DFT (r2SCAN) run on ruthenium (Ru) (space group P63/mmc, hexagonal), V replacing Ru at the I2 fault, (0001) plane, (remark: this method missed its lab check; the reference site may not be converged) finished: change in fault energy per 1% of sites, estimated for a dilute random solid solution = -5.9 mJ/m²
DFT (r2SCAN) run on amorphous In-Ga-Zn oxide (In:Ga:Zn = 1:3:2), O atom (bonded to 1 In and 2 Ga; 3.99 Å from the defect) at an O vacancy holding one H (charge +1; as H on metal; the missing O was bonded to 2 In, 1 Ga and 1 Zn; nearest metals In at 2.1 Å, In at 2.2 Å, Ga at 2.2 Å, Zn at 2.6 Å and Zn at 3.6 Å) (remark: not checked against measurements; a learned potential made the glass; without the cell's charged background, about 0.2 eV higher per unit of positive charge; with the core hole its sign may differ) finished: initial-state O 1s core-level binding energy shift relative to the O average in the defect-free film = -0.09 eV, initial-state O 1s core-level binding energy shift relative to the same atom in the defect-free structure = 0.31 eV